## SrTiF₅ [C2/c]
SevenNet-0+D3(BJ) (machine-learned potential) results
arithmetic mean of the Voigt and Reuss shear moduli: 19.42 GPa
VRH Young's modulus: 52.42 GPa
highest Gamma-point phonon wavenumber of the calculated cell: 553.5 cm-1
Hill-averaged Poisson ratio: 0.350
polycrystalline longitudinal elastic wave velocity vl: 5.046 km s⁻¹
transverse elastic wave velocity in the polycrystal: 2.425 km s⁻¹

## GaAlPAs [R3m], -1% uniaxial strain along [0001]
r²SCAN results
theoretical lowest direct band-gap energy E_dir: 1.627 eV

## 1T-SnSe2 [P-3m1], +4.5% uniaxial strain along [11-20]
r2SCAN+rVV10 results
energy relative to the unstrained structure: 14.39 meV/atom
axial stress under uniaxial loading (tensile positive): 3.721 GPa

## Sc₂MoAlGa₂ [C2/m]
r²SCAN results
DOS near EF (about ±0.4 eV): 0.637 states/eV per atom
highest Gamma-point phonon wavenumber of the calculated cell: 392.4 cm-1
ΔH_mix relative to Sc₂MoAl₃ (R3̄m) and Sc₂MoGa₃ (R3̄m): -8.090 meV/atom

## LaCuOS [P4/nmm]
MS0 results
ΔHf: -2.18 eV/atom

## SrAg₆F₈ [R3̄], +3% uniaxial strain along [1-100], other dimensions held
r²SCAN results
remark: doubtful
ε(0): 10.6

## GaAl₂As₂Sb [P3m1]
PET-MAD-S 1.6 (machine-learned potential) results
ΔHf: -0.41 eV/atom

## LiO₈ [C2]
PBEsol results
volume per atom: 10.3 Å3/atom

## zircon-type HfSiO₄, -2% biaxial strain in the (110) plane
LDA results
energy relative to the unstrained structure: 10.09 meV/atom
mean in-plane stress σ∥ (positive = tensile): -7.441 GPa

## Zn5Se2Te3 [I-4m2]
PBEsol+D3(BJ) results
ΔHf: -0.42 eV/atom

## AuGa₇ [Fm3̄m]
r²SCAN results
ΔHf: 0.10 eV/atom

## CsCl-type RuAl, +0.75% biaxial strain in the (110) plane
PBEsol results
remark: without LO-TO splitting
highest optical phonon frequency at Γ: 324 cm-1

## LiZnSO₄F [C2/c]
r²SCAN results
ΔHf: -1.96 eV/atom

## ZrNb₂Se₄Te₂ [P3m1]
HISS results
DOS near EF (about ±0.2 eV): 0.491 states/eV per atom

## LuSc₃S₄F₄ [I4mm], +0.75% biaxial strain in the (110) plane
r²SCAN results
volume per atom: 14.3 Å3/atom

## Hf₅TiS₆ [P6̄2m]
PET-OMAD-S (machine-learned potential) results
volume per atom: 16.3 Å3/atom